First-principles data

Compound & System & Method & Remark & Result \\
\hline
reaction of TaH(CH3)2Cl2 with H2 to form TaH2(CH3)Cl2 and CH4 in the gas phase & - & transition-state theory with Eckart tunneling on ωB97M-V//ωB97X-D3(BJ) & this method missed its lab check on rates & log10 of the reaction probability per collision (100 °C, high-pressure limit) -17.0; log10 of the reaction probability per collision (200 °C, high-pressure limit) -14.2; log10 of the reaction probability per collision (300 °C, high-pressure limit) -12.4; log10 of the reaction probability per collision (400 °C, high-pressure limit) -11.2 \\
gas-phase oxygen transfer Rh(hfac)(CO) + N2O → RhO(hfac)(CO) + N2 & hfac: hexafluoroacetylacetonate & transition-state theory with Eckart tunneling on ωB97M-V//ωB97X-D3(BJ) & this method missed its lab check on rates; needs a change of spin, so may be far slower; a far lower saddle may exist & log10 of the reaction probability per collision (100 °C, singlet path, high-pressure limit) -11.8; log10 of the reaction probability per collision (200 °C, singlet path, high-pressure limit) -10.1; log10 of the reaction probability per collision (300 °C, singlet path, high-pressure limit) -9.1; log10 of the reaction probability per collision (400 °C, singlet path, high-pressure limit) -8.3 \\
reaction of SiHFI2 with HF to form SiF2I2 and H2 in the gas phase & - & transition-state theory with Eckart tunneling on ωB97M-V//ωB97X-D3(BJ) & this method missed its lab check on rates & log10 of the reaction probability per collision (100 °C, high-pressure limit) -22.1; log10 of the reaction probability per collision (200 °C, high-pressure limit) -18.4; log10 of the reaction probability per collision (300 °C, high-pressure limit) -15.9; log10 of the reaction probability per collision (400 °C, high-pressure limit) -14.2 \\
reaction of ReF6 with HI to form ReF5I and HF in the gas phase & - & transition-state theory with Eckart tunneling on ωB97M-V//ωB97X-D3(BJ) & this method missed its lab check on rates; strong spin-orbit coupling is left out & log10 of the reaction probability per collision (100 °C, high-pressure limit) -20.1; log10 of the reaction probability per collision (200 °C, high-pressure limit) -16.7; log10 of the reaction probability per collision (300 °C, high-pressure limit) -14.4; log10 of the reaction probability per collision (400 °C, high-pressure limit) -12.8 \\
vapor-phase ligand metathesis of IrH3F3 with AlH3 giving IrH4F2 and AlH2F & - & transition-state theory with Eckart tunneling on ωB97M-V//ωB97X-D3(BJ) & not checked against measurements; in ωB97M-V at 300 °C it's limited by collisions, so only an upper bound; a species has a lower, rearranged form; overstated, as the saddle lies below the reactants; the pair may be trapped as a complex; strong spin-orbit coupling is left out; a species is a high-lying quartet, not what would really form & log10 of the reaction probability per collision (100 °C, high-pressure limit) 0.0; log10 of the reaction probability per collision (200 °C, high-pressure limit) 0.0; log10 of the reaction probability per collision (300 °C, high-pressure limit) 0.0; log10 of the reaction probability per collision (400 °C, high-pressure limit) 0.0 \\
vapor-phase ligand metathesis of TaI5 with BCl3 giving TaClI4 and BCl2I & - & transition-state theory with Eckart tunneling on ωB97M-V//ωB97X-D3(BJ) & not checked against measurements & log10 of the reaction probability per collision (100 °C, high-pressure limit) -7.5; log10 of the reaction probability per collision (200 °C, high-pressure limit) -7.1; log10 of the reaction probability per collision (300 °C, high-pressure limit) -6.8; log10 of the reaction probability per collision (400 °C, high-pressure limit) -6.6 \\
the gas-phase reaction Mo(cyclo[CH2CHCHCHCHCHCH])(CO)2 + Si(OH)(CH3)(OSiH3)2 → MoH(cyclo[CH2CHCHCHCHCHCH])(OSi(CH3)(OSiH3)2)(CO)2 & second reactant: a molecular model of a silanol beside a methyl; surface modeled: a low-k organosilicate & transition-state theory with Eckart tunneling on ωB97M-V//ωB97X-D3(BJ) & not checked against measurements & log10 of the reaction probability per collision (100 °C, high-pressure limit) -7.1; log10 of the reaction probability per collision (200 °C, high-pressure limit) -7.2; log10 of the reaction probability per collision (300 °C, high-pressure limit) -7.3; log10 of the reaction probability per collision (400 °C, high-pressure limit) -7.3 \\
gas-phase reaction MoH2Cp2 + HOSiH2OSiH2OH → MoH(OSiH2OSiH2OH)Cp2 + H2 & path: direct proton transfer from the second OH; second reactant: a molecular model of a pair of neighbouring silanols; surface modeled: silica & transition-state theory with Eckart tunneling on ωB97M-V//ωB97X-D3(BJ) & not checked against measurements & log10 of the reaction probability per collision (100 °C, high-pressure limit) -28.7; log10 of the reaction probability per collision (200 °C, high-pressure limit) -24.1; log10 of the reaction probability per collision (300 °C, high-pressure limit) -21.1; log10 of the reaction probability per collision (400 °C, high-pressure limit) -19.0 \\
the gas-phase ligand exchange PtH(CH3)2Cp + AlH3 → PtH2(CH3)Cp + AlH2(CH3) & - & transition-state theory with Eckart tunneling on ωB97M-V//ωB97X-D3(BJ) & not checked against measurements & log10 of the reaction probability per collision (100 °C, high-pressure limit) -10.0; log10 of the reaction probability per collision (200 °C, high-pressure limit) -8.9; log10 of the reaction probability per collision (300 °C, high-pressure limit) -8.2; log10 of the reaction probability per collision (400 °C, high-pressure limit) -7.6 \\
reaction of Ga(CH3)3 with HBr to form Ga(CH3)2Br and CH4 in the gas phase & - & transition-state theory with Eckart tunneling on ωB97M-V//ωB97X-D3(BJ) & this method missed its lab check on rates & log10 of the reaction probability per collision (100 °C, high-pressure limit) -6.2; log10 of the reaction probability per collision (200 °C, high-pressure limit) -5.7; log10 of the reaction probability per collision (300 °C, high-pressure limit) -5.3; log10 of the reaction probability per collision (400 °C, high-pressure limit) -5.0 \\
vapor-phase ligand metathesis of AlH2Cl with SiH4 giving AlH3 and SiH3Cl & - & transition-state theory with Eckart tunneling on ωB97M-V//ωB97X-D3(BJ) & not checked against measurements & log10 of the reaction probability per collision (100 °C, high-pressure limit) -14.8; log10 of the reaction probability per collision (200 °C, high-pressure limit) -12.4; log10 of the reaction probability per collision (300 °C, high-pressure limit) -10.8; log10 of the reaction probability per collision (400 °C, high-pressure limit) -9.6 \\
gas-phase protolysis Mo((CH3)3CN)2(N(CH3)2)2 + CH3CH(CH3)OH → Mo(CH3CH(CH3)O)((CH3)3CN)2(N(CH3)2) + HN(CH3)2 & - & transition-state theory with Eckart tunneling on ωB97M-V//ωB97X-D3(BJ) & this method missed its lab check on rates & log10 of the reaction probability per collision (100 °C, high-pressure limit) -8.7; log10 of the reaction probability per collision (200 °C, high-pressure limit) -8.6; log10 of the reaction probability per collision (300 °C, high-pressure limit) -8.5; log10 of the reaction probability per collision (400 °C, high-pressure limit) -8.4 \\
gas-phase reaction between SiCl(CH3)3 and GeH2 yielding the insertion product CH3GeH2SiCl(CH3)CH3 & - & transition-state theory with Eckart tunneling on ωB97M-V//ωB97X-D3(BJ) & this method missed its lab check on rates; may be far slower at low pressure & log10 of the reaction probability per collision (100 °C, high-pressure limit) -16.8; log10 of the reaction probability per collision (200 °C, high-pressure limit) -14.3; log10 of the reaction probability per collision (300 °C, high-pressure limit) -12.7; log10 of the reaction probability per collision (400 °C, high-pressure limit) -11.5 \\
oxidative addition Ru(CH2CHCHCH2)(CO)2(g) + CH4(g) → RuH(CH2CHCHCH2)(CH3)(CO)2(g) & - & transition-state theory with Eckart tunneling on ωB97M-V//ωB97X-D3(BJ) & this method missed its lab check on rates; may be far slower at low pressure & log10 of the reaction probability per collision (100 °C, high-pressure limit) -12.2; log10 of the reaction probability per collision (200 °C, high-pressure limit) -10.5; log10 of the reaction probability per collision (300 °C, high-pressure limit) -9.4; log10 of the reaction probability per collision (400 °C, high-pressure limit) -8.6 \\
gas-phase reaction Mo(cyclo[CH2CHCHCHCHCHCH])(CO)2 + Si(OH)(OSiH3)3 → MoH(OSi(OSiH3)3)(cyclo[CH2CHCHCHCHCHCH])(CO)2 & second reactant: a molecular model of a lone silanol; surface modeled: silica & transition-state theory with Eckart tunneling on ωB97M-V//ωB97X-D3(BJ) & not checked against measurements; overstated, as the saddle lies below the reactants & log10 of the reaction probability per collision (100 °C, high-pressure limit) -6.8; log10 of the reaction probability per collision (200 °C, high-pressure limit) -7.0; log10 of the reaction probability per collision (300 °C, high-pressure limit) -7.1; log10 of the reaction probability per collision (400 °C, high-pressure limit) -7.2 \\
reaction of Ga(C2H5)3 with CH3CH2OH to form Ga(CH3CH2O)(C2H5)2 and C2H6 in the gas phase & - & transition-state theory with Eckart tunneling on ωB97M-V//ωB97X-D3(BJ) & this method missed its lab check on rates & log10 of the reaction probability per collision (100 °C, high-pressure limit) -9.7; log10 of the reaction probability per collision (200 °C, high-pressure limit) -9.0; log10 of the reaction probability per collision (300 °C, high-pressure limit) -8.5; log10 of the reaction probability per collision (400 °C, high-pressure limit) -8.1 \\